1. ordered KMgP0.5Sb0.5 (P4mm): TPSS mean electron effective mass 0.22 electron masses
2. ZrW2O8 (P-3m1): r2SCAN+D3(BJ) mean electron effective mass 0.81 electron masses
3. SOBr2 (P21/m): r2SCAN+D3(BJ)-ATM mean electron effective mass 2.08 electron masses
4. ordered PbSnSe0.5Te1.5 (R-3m): HSE06 (remark: doubtful) mean electron effective mass 0.13 electron masses
5. B5 P3 Sb2 (R3m): r²SCAN (remark: doubtful: the gap is so narrow that the bands may be inverted) mean electron effective mass 0.35 electron masses
6. Bi1 La3 Se3 (C2/m): r²SCAN mean electron effective mass 0.48 electron masses
7. AgAlSeS (I212121): PBEsol mean electron effective mass 0.17 electron masses
8. ordered Al0.25Ga0.75OF (P3m1): LDA mean electron effective mass 0.34 electron masses
9. magnesium germanium nitride (MgGeN2) (R3m): TPSS (remark: doubtful: the gap is so narrow that the bands may be inverted) mean electron effective mass 0.10 electron masses
10. LaGeNO2 (Imma): PBEsol mean electron effective mass 0.76 electron masses
11. Hf1 O6 Pb2 Sn1 (Imm2): PBEsol+U mean electron effective mass 0.38 electron masses
12. ordered Sr1.5Ca0.5NF (R-3m): HSE06 mean electron effective mass 0.38 electron masses
13. Ge1 Hg1 Na2 S1 Se3 (Cm): HSE06 mean electron effective mass 0.18 electron masses
14. ZnC4H4Se3S (P1): r²SCAN (remark: doubtful: two programs disagree under PBEsol) mean electron effective mass 2.16 electron masses
15. ordered In0.8Al0.2As0.2Sb0.8 (R3m): HISS mean electron effective mass 0.05 electron masses
16. CuAgAl2C2O2Cl8 (P1): HSE06+D3(BJ) (remark: doubtful) mean electron effective mass 2.87 electron masses
17. Ca3STe2 (I4/mmm): PBEsol (remark: doubtful) mean electron effective mass 0.35 electron masses
18. ordered In0.5Ga0.5I3 (C2): HSE06+D3(BJ) mean electron effective mass 0.68 electron masses
19. B2 Ge1 O3 S3 Zr1 (P1): PBEsol mean electron effective mass 1.66 electron masses
20. ordered Mg0.25Zn0.75S0.75Te0.25 (P3m1): r²SCAN mean electron effective mass 0.19 electron masses
21. Al1 As1 Ba2 O6 (Fm-3m): PBEsol mean electron effective mass 0.17 electron masses
22. Ag1 K5 O2 S1 (P4/mmm): HSE06 mean electron effective mass 0.63 electron masses
23. LiZn2GaS4 (I-42m): r2SCAN+D4 mean electron effective mass 0.25 electron masses
24. Cs1 Li1 O2 Pd1 (C2/m): PBEsol mean electron effective mass 0.61 electron masses
25. Ag1 Na1 Si1 Te4 Zn1 (I-4): r2SCAN+D4 mean electron effective mass 0.16 electron masses
26. Ca6 F1 N1 Pb1 Sn1 (F-43m): mBJ mean electron effective mass 0.10 electron masses
27. Ba1 Cd1 Cl2 H2 O2 (P3m1): rev-vdW-DF2 mean electron effective mass 0.44 electron masses
28. F1 H2 K2 Na1 (Cmcm): r²SCAN mean electron effective mass 0.94 electron masses
29. As1 Cd2 I1 (I-42d): r2SCAN-L mean electron effective mass 0.10 electron masses
30. Ge1 K1 P1 (R3m): r²SCAN mean electron effective mass 0.32 electron masses
31. CsAcTeSe (R3m): PBEsol mean electron effective mass 0.55 electron masses
32. Li1 N1 Se1 Th1 (R-3m): PBEsol mean electron effective mass 0.54 electron masses